B2GP-PLYP-D3(BJ)//ωB97X-D3(BJ) gives the gas-phase dissociative ionization e⁻ + BCl(NMe2)2 → BCl(NMe2) + NMe2⁺ (rearranged) + 2 e⁻ (remark: not checked against measurements) a 0 K thermochemical limit for the reaction of 10.44 eV.
r2SCAN-D4//ωB97X-D3(BJ) gives the gas-phase dissociative electron attachment e⁻ + AsMe2(OiPr) → AsMe2 + OiPr⁻ (remark: not checked against measurements) a 0 K thermochemical limit for the reaction of 1.25 eV.
CCSD(T)//ωB97X-D3(BJ) predicts that the gas-phase dissociative ionization e⁻ + YCl2(NMe2) → YCl2 + NMe2⁺ (rearranged) + 2 e⁻ (remark: not checked against measurements) has a 0 K thermochemical limit for the reaction of 9.61 eV.
B2GP-PLYP-D3(BJ)//ωB97X-D3(BJ) gives the gas-phase dissociative electron attachment e⁻ + YCl2(NEt2) → YCl(NEt2) + Cl⁻ (remark: not checked against measurements) a 0 K thermochemical limit for the reaction of 1.89 eV.
B2GP-PLYP-D3(BJ)//ωB97X-D3(BJ) predicts that the gas-phase dissociative ionization e⁻ + Zr(SiMe3)(OMe)3 → Zr(OMe)3⁺ + SiMe3 + 2 e⁻ (remark: not checked against measurements) has a 0 K thermochemical limit for the reaction of 8.42 eV.
r2SCAN-D4//ωB97X-D3(BJ) predicts that the gas-phase dissociative electron attachment e⁻ + La(SiMe3)Cl2 → La(SiMe3)Cl⁻ + Cl (remark: not checked against measurements) has a 0 K thermochemical limit for the reaction of 4.33 eV.
CCSD(T)//ωB97X-D3(BJ) gives the gas-phase ion-pair formation e⁻ + Pt(C2H4)(CO)2 → Pt(C2H4)(CO)⁻ + CO⁺ + e⁻ (remark: not checked against measurements) a 0 K thermochemical limit for the reaction of 14.53 eV.
CCSD(T)//ωB97X-D3(BJ) predicts that the gas-phase dissociative electron attachment e⁻ + Sc(OMe)3 → Sc(OMe)2 + OCH3⁻ (remark: not checked against measurements) has a 0 K thermochemical limit for the reaction of 3.48 eV.
CCSD(T)//ωB97X-D3(BJ) gives the gas-phase dissociative electron attachment e⁻ + Ta(vinyl)Cl4 → Ta(vinyl)Cl3⁻ (rearranged) + Cl (remark: not checked against measurements) a 0 K thermochemical limit for the reaction of 1.35 eV.
CCSD(T)//ωB97X-D3(BJ) gives the gas-phase dissociative electron attachment e⁻ + Ga(MeCp)Me → Ga(MeCp) + CH3⁻ (remark: not checked against measurements) a 0 K thermochemical limit for the reaction of 0.23 eV.
B2GP-PLYP-D3(BJ)//ωB97X-D3(BJ) predicts that the gas-phase dissociative electron attachment e⁻ + WCl5(NEt2) → WCl5⁻ + NEt2 (remark: not checked against measurements) has a 0 K thermochemical limit for the reaction of -0.69 eV.
PBE0-D3(BJ)//ωB97X-D3(BJ) gives the gas-phase ion-pair formation e⁻ + Hf(OMe)4(NMe3) → Hf(OMe)4⁻ + NMe3⁺ + e⁻ (remark: not checked against measurements) a 0 K thermochemical limit for the reaction of 8.96 eV.
CCSD(T)//ωB97X-D3(BJ) gives the gas-phase dissociative ionization e⁻ + SiF2(NHtBu) → SiF2 + NHtBu⁺ (rearranged) + 2 e⁻ (remark: not checked against measurements) a 0 K thermochemical limit for the reaction of 7.36 eV.
CCSD(T)//ωB97X-D3(BJ) predicts that the gas-phase dissociative electron attachment e⁻ + GeMe3(OMe) → GeMe3 + OCH3⁻ (remark: not checked against measurements) has a 0 K thermochemical limit for the reaction of 2.60 eV.
B2GP-PLYP-D3(BJ)//ωB97X-D3(BJ) gives the gas-phase dissociative ionization e⁻ + Cu(MeCp)2 → Cu(MeCp) + MeCp⁺ + 2 e⁻ (remark: not checked against measurements; a ground state's spin is unsure) a 0 K thermochemical limit for the reaction of 9.58 eV.
CCSD(T)//ωB97X-D3(BJ) predicts that electron-impact ion-pair formation from gas-phase GeF4(PH3) producing GeF4⁻ and PH3⁺ (remark: not checked against measurements) has a 0 K thermochemical limit for the reaction of 8.58 eV.
ωB97M-V//ωB97X-D3(BJ) predicts that the gas-phase dissociative ionization e⁻ + Co(CO)(NO)(thf) → Co(NO)(thf)⁺ + CO + 2 e⁻ (thf: tetrahydrofuran) (remark: not checked against measurements; spin-contaminated; a ground state's spin is unsure) has a 0 K thermochemical limit for the reaction of 7.04 eV.
B2GP-PLYP-D3(BJ)//ωB97X-D3(BJ) predicts that the gas-phase dissociative ionization e⁻ + Cu(nacnac)(OH2) → Cu(OH2) + nacnac⁺ (rearranged) + 2 e⁻ (nacnac: N,N'-dimethyl-2,4-pentanediiminato) (remark: not checked against measurements) has a 0 K thermochemical limit for the reaction of 8.20 eV.
B2GP-PLYP-D3(BJ)//ωB97X-D3(BJ) gives the gas-phase dissociative ionization e⁻ + Sn(OEt)4 → Sn(OEt)3⁺ + OEt + 2 e⁻ (remark: not checked against measurements; a structure keeps a stray imaginary mode) a 0 K thermochemical limit for the reaction of 10.37 eV.
PBE0-D3(BJ)//ωB97X-D3(BJ) gives the electron-impact fragmentation of Fe(OAc)3 gas into the positive ion Fe(OAc)2⁺ and the negative ion OAc⁻ (remark: not checked against measurements) a 0 K thermochemical limit for the reaction of 7.73 eV.
CCSD(T)//ωB97X-D3(BJ) predicts that the gas-phase ion-pair formation e⁻ + PMe2(NHtBu) → PMe(NHtBu)⁺ + CH3⁻ + e⁻ (remark: not checked against measurements) has a 0 K thermochemical limit for the reaction of 9.03 eV.
B2GP-PLYP-D3(BJ)//ωB97X-D3(BJ) gives the gas-phase dissociative electron attachment e⁻ + LaCp2(SH) → LaCp2 + SH⁻ (remark: not checked against measurements) a 0 K thermochemical limit for the reaction of 1.93 eV.
CCSD(T)//ωB97X-D3(BJ) gives the gas-phase dissociative electron attachment e⁻ + BMe2(OSiMe3) → BMe2 + OSiMe3⁻ (remark: not checked against measurements) a 0 K thermochemical limit for the reaction of 3.46 eV.
CCSD(T)//ωB97X-D3(BJ) gives electron-impact dissociative attachment of TiF4(AsH3) gas forming TiF3(AsH3) and F⁻ (remark: not checked against measurements; some of this molecule's thresholds have a large triples correction) a 0 K thermochemical limit for the reaction of 2.26 eV.